Compound, Symmetry, Method, Result, lab value
Hf6Sn2C, Fm-3m, PBEsol, mass per unit volume 12.68 g cm⁻³; decomposition energy (negative if stable) 73 meV atom⁻¹; electronic density of states at the Fermi level N(EF) 0.17 per eV per atom, -
tetragonal LuIr₄B₄, P4₂/n, r²SCAN, mass per unit volume 14.46 g cm⁻³; decomposition energy (negative if stable) 2 meV atom⁻¹; crystal binding energy relative to isolated atoms 6.98 eV/atom; electronic density of states at the Fermi level N(EF) 0.23 per eV per atom, -
monoclinic Er₄RuOs, C2/c, r²SCAN, mass per unit volume 11.17 g cm⁻³; decomposition energy (negative if stable) -3 meV atom⁻¹; electronic density of states at the Fermi level N(EF) 0.54 per eV per atom, -
orthorhombic Rb₂CuMgAlTe₄, C222, r2SCAN+rVV10, mass per unit volume 4.61 g cm⁻³; crystal binding energy relative to isolated atoms 3.26 eV/atom, -
Cs2MgGeCl6, Amm2, r²SCAN, mass per unit volume 3.34 g cm⁻³; decomposition energy (negative if stable) 31 meV atom⁻¹; crystal binding energy relative to isolated atoms 3.35 eV/atom, -
Bi3HfGeTa11O36, P1, r2SCANh, mass per unit volume 8.89 g cm⁻³, -
Ni2Al2O2(AsO3)(AsO4), P-1, r2SCAN+U, mass per unit volume 4.64 g cm⁻³; decomposition energy (negative if stable) 73 meV atom⁻¹, -
2H-molybdenum diselenide, -, r2SCAN+rVV10, mass per unit volume 6.70 g cm⁻³; decomposition energy (negative if stable) 5 meV atom⁻¹; crystal binding energy relative to isolated atoms 4.53 eV/atom, "density = 6.9806 g/cm³ (hexagonal, single crystal), cohesive energy = 4.55 eV per atom (heats of formation)"
tetragonal Ni₂InSi₂, I4/mmm, r2SCAN+rVV10, mass per unit volume 6.58 g cm⁻³; decomposition energy (negative if stable) 251 meV atom⁻¹; crystal binding energy relative to isolated atoms 4.56 eV/atom; electronic density of states at the Fermi level N(EF) 0.45 per eV per atom, -
tetragonal Nb₅C₄N, I4/m, r²SCAN, mass per unit volume 7.83 g cm⁻³; decomposition energy (negative if stable) 30 meV atom⁻¹; crystal binding energy relative to isolated atoms 7.49 eV/atom; electronic density of states at the Fermi level N(EF) 0.37 per eV per atom, -
tetragonal HfTi₄O₁₀, P4₂/mnm, r²SCAN, mass per unit volume 5.42 g cm⁻³; crystal binding energy relative to isolated atoms 6.95 eV/atom, -
monoclinic Cu₃Mg₂SbO₆, C2/m, r²SCAN, mass per unit volume 5.35 g cm⁻³; decomposition energy (negative if stable) -23 meV atom⁻¹; crystal binding energy relative to isolated atoms 4.58 eV/atom, -
rhombohedral BeB₂O₄, R3̄, r²SCAN, mass per unit volume 3.16 g cm⁻³; decomposition energy (negative if stable) -25 meV atom⁻¹; crystal binding energy relative to isolated atoms 6.64 eV/atom, -
triclinic CuInAsO₃I, P1̄, r2SCAN+rVV10, mass per unit volume 5.44 g cm⁻³; decomposition energy (negative if stable) 39 meV atom⁻¹; crystal binding energy relative to isolated atoms 4.00 eV/atom, -
monoclinic Ti₁₀Ge₅N₁₈, Cm, r²SCAN, mass per unit volume 5.15 g cm⁻³; decomposition energy (negative if stable) 73 meV atom⁻¹; crystal binding energy relative to isolated atoms 5.81 eV/atom; electronic density of states at the Fermi level N(EF) 0.15 per eV per atom, -
cubic CoTe₃, Im3̄, r2SCAN+rVV10, mass per unit volume 7.01 g cm⁻³; decomposition energy (negative if stable) 137 meV atom⁻¹; crystal binding energy relative to isolated atoms 3.13 eV/atom; electronic density of states at the Fermi level N(EF) 0.19 per eV per atom, -
orthorhombic TaWReC₂N, Amm2, r²SCAN, mass per unit volume 15.71 g cm⁻³; decomposition energy (negative if stable) 106 meV atom⁻¹; crystal binding energy relative to isolated atoms 7.67 eV/atom; electronic density of states at the Fermi level N(EF) 0.30 per eV per atom, -
Sr2N, R-3m, r²SCAN, mass per unit volume 3.52 g cm⁻³; crystal binding energy relative to isolated atoms 3.48 eV/atom; electronic density of states at the Fermi level N(EF) 0.289 per eV per atom, density = 3.547 g/cm³ (X-ray)
trigonal TiNi₃Al₂, P3̄m1, r²SCAN, mass per unit volume 6.28 g cm⁻³; decomposition energy (negative if stable) 9 meV atom⁻¹; crystal binding energy relative to isolated atoms 4.94 eV/atom; electronic density of states at the Fermi level N(EF) 0.30 per eV per atom, -
rhombohedral Pb₂Co₃VF₁₂, R3, HSE06, mass per unit volume 5.42 g cm⁻³; decomposition energy (negative if stable) 74 meV atom⁻¹, -
orthorhombic alumina, Pna2₁, r²SCAN, mass per unit volume 3.77 g cm⁻³; decomposition energy (negative if stable) 25 meV atom⁻¹; crystal binding energy relative to isolated atoms 6.42 eV/atom, density = 3.72 g/cm³ (κ); Al2O3 (phase not stated): cohesive energy = 730 kcal/mol
orthorhombic Ca₂NiSi₃, Pmmn, r²SCAN, mass per unit volume 3.26 g cm⁻³; decomposition energy (negative if stable) 16 meV atom⁻¹; crystal binding energy relative to isolated atoms 4.40 eV/atom; electronic density of states at the Fermi level N(EF) 0.34 per eV per atom, -
orthorhombic VMn₅Sn₁₀Sb₂, F222, r2SCAN+rVV10, mass per unit volume 7.85 g cm⁻³; decomposition energy (negative if stable) 81 meV atom⁻¹; crystal binding energy relative to isolated atoms 3.50 eV/atom; electronic density of states at the Fermi level N(EF) 0.57 per eV per atom, -
Ba2La3Al2O9, I4/mmm, r²SCAN, mass per unit volume 6.49 g cm⁻³; decomposition energy (negative if stable) 89 meV atom⁻¹; crystal binding energy relative to isolated atoms 6.33 eV/atom; electronic density of states at the Fermi level N(EF) 0.19 per eV per atom, -